DFT results

HISS gives MoSi2-type Cr<sub>2</sub>Al a lowest zone-centre optic mode frequency (negative when imaginary) of 282.8 1/cm.

DFT (PBEsol) predicts that Al4N3P [P3m1] (at 3 GPa) has a lowest zone-centre optic mode frequency (negative when imaginary) of 94.69 1/cm.

DFT (r2SCAN) predicts that MgTe [F-43m] (-2% uniaxial strain along [110]) has a lowest zone-centre optic mode frequency (negative when imaginary) of 239.7 1/cm, a lattice thermal conductivity at 300 K, averaged over x, y and z of 17.72 W m⁻¹ K⁻¹ and a lattice thermal conductivity (κ<sub>xx</sub> + κ<sub>yy</sub> + κ<sub>zz</sub>)/3 at 300 K with one isotope per element of 18.71 W m⁻¹ K⁻¹.

hybrid DFT (HSE06) gives Ni2HfGe2 [I4/mmm] a lowest zone-centre optic mode frequency (negative when imaginary) of 101.5 1/cm.